Calculated properties

compound, space group, theory, elastic-constant Debye temperature T_D [K], observed
KSeO₄, P1̄, GGA-PBEsol, 221.7, -
Ca₃Cu₂O₅, Immm, GGA-PBEsol, 564.0, -
Mn₂Fe₇Co, P1, MACE-MPA-0 (machine-learned potential), 464.9, -
Ni₃Ge₂, Pmma, GGA-PBEsol, 447.9, -
Sr₂NiCu, R3m, GGA-PBEsol, 178.2, -
Zr₆Ga₂P, P6̄2m, GGA-PBEsol, 381.2, -
BeCuGaSe₃, Cm, GGA-PBEsol, 318.3, -
RuRh4, C2/m, r²SCAN, 518.4, "Rh0.8Ru0.2 (alloy, Fm-3m): Debye temperature = 454.7 K (calorimetric, from 1.4 to 4.2 K data, low-temperature specific heat)"
SrRhZn, Pnma, GGA-PBEsol, 249.6, -
AlNbO₄, I4₁md, GGA-PBEsol, 717.5, -
WMo3P6Sb2, Cm, r²SCAN, 495.4, -
Sc₄Zr₂Al₂SiC, I4/mmm, GAM, 524.0, -